| crystal | symmetry | method | remark | formation energy from the elements [eV per atom] | expt. |
|---|---|---|---|---|---|
| C2H3AuClN | P21/m, #11 | r²SCAN+D3(BJ) | - | -0.11 | - |
| FeAuF6 | R-3 | r²SCAN+rVV10 | - | -1.83 | - |
| ScNaF4 | P4/mmm, #123 | DFT-PBEsol | - | -3.53 | - |
| W2Mo2Ru3Pt | Cmm2 | OFR2 | doubtful: it includes the strain energy of another functional's geometry | -0.05 | - |
| Ba2SrBi2 | P-3m1, #164 | DFT (LDA) | - | -0.94 | - |
| LuInN2 | I41/amd | vdW-DF-cx | doubtful: it includes the strain energy of another functional's geometry | -1.10 | - |
| Bi2InSbSe6 | Pm, #6 | r²SCAN+D3(BJ)-ATM | - | -0.42 | - |
| CuGaSe2 | P-4m2 | RPA@r²SCAN | - | -0.61 | CuGaSe2 (I-42d): formation enthalpy = -316.6 kJ/mol |